Calculated properties

Within r2SCAN+rVV10, a-SnO2–In2O3–GeO2 (58.8 mol% SnO2, 17.6 mol% In2O3, 23.5 mol% GeO2) (remark: a learned potential made the glass) is found to have a glass-limit thermal conductivity at 300 K from Cahill's formula of 0.92 W/m-K, a Cahill–Pohl κ_min in the high-temperature limit of 1.0 W/m-K, a longitudinal acoustic (LA) sound velocity vLA of 4.97 km/s and a shear wave speed of 2.57 km/s. a-Ag9Ge24Te67 (at.%) was studied in r2SCAN+rVV10 (remark: a learned potential made the glass; its conductivities tend to be high), where its glass-limit thermal conductivity at 300 K from Cahill's formula equals 0.27 W/m-K, its Cahill–Pohl κ_min in the high-temperature limit equals 0.28 W/m-K, its longitudinal acoustic (LA) sound velocity vLA equals 2.46 km/s and its shear wave speed equals 1.29 km/s. Within r2SCAN+rVV10, amorphous Hf58La21Si21 oxide (remark: a learned potential made the glass) is found to have a glass-limit thermal conductivity at 300 K from Cahill's formula of 0.89 W/m-K, a Cahill–Pohl κ_min in the high-temperature limit of 0.98 W/m-K, a longitudinal acoustic (LA) sound velocity vLA of 4.74 km/s and a shear wave speed of 2.52 km/s. Within r2SCAN+rVV10, a-Ag7Sb35Se58 (at.%) (remark: a learned potential made the glass; its conductivities tend to be high) is found to have a glass-limit thermal conductivity at 300 K from Cahill's formula of 0.28 W/m-K, a Cahill–Pohl κ_min in the high-temperature limit of 0.29 W/m-K, a longitudinal acoustic (LA) sound velocity vLA of 2.38 km/s and a shear wave speed of 1.26 km/s. Within r2SCAN+rVV10, a-Si0.72Ca0.17Y0.11O0.91N0.58 (remark: a learned potential made the glass) is found to have a glass-limit thermal conductivity at 300 K from Cahill's formula of 1.2 W/m-K, a Cahill–Pohl κ_min in the high-temperature limit of 1.5 W/m-K, a longitudinal acoustic (LA) sound velocity vLA of 6.94 km/s and a shear wave speed of 3.90 km/s. amorphous Si64C20H8N8 at 2.580 g/cm³ was studied in r2SCAN+rVV10 (remark: a learned potential made the glass), where its glass-limit thermal conductivity at 300 K from Cahill's formula equals 1.4 W/m-K, its Cahill–Pohl κ_min in the high-temperature limit equals 1.8 W/m-K, its longitudinal acoustic (LA) sound velocity vLA equals 8.73 km/s and its shear wave speed equals 5.18 km/s. Within r2SCAN+rVV10, amorphous Al73Hf27 oxynitride with 17% N (remark: a learned potential made the glass) is found to have a glass-limit thermal conductivity at 300 K from Cahill's formula of 1.2 W/m-K, a Cahill–Pohl κ_min in the high-temperature limit of 1.5 W/m-K, a longitudinal acoustic (LA) sound velocity vLA of 6.33 km/s and a shear wave speed of 3.47 km/s. Within r2SCAN+rVV10, amorphous Zr64Y36 oxide (remark: a learned potential made the glass) is found to have a glass-limit thermal conductivity at 300 K from Cahill's formula of 1.0 W/m-K, a Cahill–Pohl κ_min in the high-temperature limit of 1.2 W/m-K, a longitudinal acoustic (LA) sound velocity vLA of 5.88 km/s and a shear wave speed of 3.03 km/s.